compound & symmetry & system & theory & remark & specific surface energy [J/m^2] \\
\hline
MoW$_2$Si$_6$(100) slab & No. 12 & 11.8 Å thick layer & SevenNet-l3i5 (machine-learned potential) & - & 2.41 \\
TaWMo & Fmm2 & (010) surface, 4.5 Å film & PET-OMAD-S (machine-learned potential) & - & 2.89 \\
Cd$_2$SnPb$_2$S$_5$(11$\bar{2}$0) slab & No. 160 & 8.0 Å thick layer & MACE-MPA-0 (machine-learned potential) & - & 0.15 \\
rock-salt MgS & Fm-3m & (001) surface, 15.5 Å film & r2SCAN & - & 0.50 \\
GeSiO$_4$(100) slab & No. 31 & 5.5 Å thick layer & PBEsol & doubtful: it includes the strain energy of another functional's geometry & 1.18 \\
CuPt-ordered Ga$_2$PAs(11$\bar{2}$0) slab & No. 160 & 5.8 Å thick layer & r2SCAN & doubtful: it includes the strain energy of another functional's geometry & 0.84 \\
Ge2Sb2Se5 & Cm & (010) surface, 5.6 Å film & PBE & doubtful: it includes the strain energy of another functional's geometry & 0.13 \\
hexagonal LaCl$_3$(0001) slab & - & 6.5 Å thick layer & PBE & doubtful: it includes the strain energy of another functional's geometry & 0.37 \\
AlCu$_2$Mo(110) slab & No. 123 & 5.9 Å thick layer & LDA & doubtful: it includes the strain energy of another functional's geometry & 2.20 \\
rock-salt SrSe(110) slab & No. 225 & 6.6 Å thick layer & SevenNet-l3i5 (machine-learned potential) & - & 0.75 \\
eta-Fe$_2$C(001) slab & - & 7.0 Å thick layer & CHGNet 0.3.0 (machine-learned potential) & - & 1.83 \\
AlAs & Pa-3 & (001) surface, 3.5 Å film & LDA & doubtful: it includes the strain energy of another functional's geometry & 0.56 \\
TiGeSi & P21/c & (010) surface, 7.3 Å film & PBEsol & - & 2.08 \\
Pb$_3$STe$_2$(100) slab & No. 139 & 8.9 Å thick layer & PBEsol & - & 0.23 \\
Hf$_3$Ge$_2$(100) slab & No. 127 & 14.2 Å thick layer & r2SCAN & doubtful: it includes the strain energy of another functional's geometry & 2.30 \\
Ni$_2$Co$_3$Si$_{10}$(001) slab & No. 12 & 8.1 Å thick layer & PBE & - & 1.94 \\
AlGaAsSb(11$\bar{2}$0) slab & No. 160 & 12.6 Å thick layer & rSCAN & doubtful: it includes the strain energy of another functional's geometry & 0.57 \\
Al$_5$CuNiPt$_2$(11$\bar{2}$0) slab & No. 156 & 4.0 Å thick layer & PBEsol & - & 1.45 \\
Ga$_4$P$_2$AsSb(11$\bar{2}$0) slab & No. 160 & 8.1 Å thick layer & PBE & - & 0.49 \\
Sn2F3I & Cmcm & (110) surface, 4.1 Å film & PBEsol & - & 0.14 \\
In$_4$Au(001) slab & No. 68 & 6.4 Å thick layer & PBE+D3(BJ) & doubtful: it includes the strain energy of another functional's geometry & 0.85 \\
fluorite-type CoSi$_2$(111) slab & - & 18.6 Å thick layer & r2SCAN & doubtful: it includes the strain energy of another functional's geometry & 1.65 \\
HgCd$_3$Te$_4$(010) slab & No. 8 & 9.2 Å thick layer & PBEsol & - & 0.21 \\
Sn$_8$AuPd(010) slab & No. 21 & 17.6 Å thick layer & PBE & - & 0.35 \\
In2Ga3As5 & Cm & (010) surface, 8.2 Å film & PBEsol & - & 0.59 \\
MoB$_4$(110) slab & No. 71 & 15.2 Å thick layer & r2SCAN & - & 2.05 \\
CsBSe$_3$(001) slab & No. 14 & 6.1 Å thick layer & PET-OMat-S+D3(BJ) (machine-learned potential) & - & 0.31 \\
W$_7$Ti(010) slab & No. 65 & 4.5 Å thick layer & EAM (force field) & - & 2.39 \\
AlIn$_4$Sb$_5$(010) slab & No. 8 & 6.9 Å thick layer & r2SCAN & - & 0.50 \\
BiNa(110) slab & No. 123 & 4.9 Å thick layer & PET-OMAD-S (machine-learned potential) & - & 0.27 \\
TlCu$_2$S$_2$(101) slab & No. 139 & 3.6 Å thick layer & PBEsol & - & 0.40 \\
Ta$_2$HfC$_3$(001) slab & No. 71 & 14.4 Å thick layer & PET-MAD-S 1.6 (machine-learned potential) & - & 3.87 \\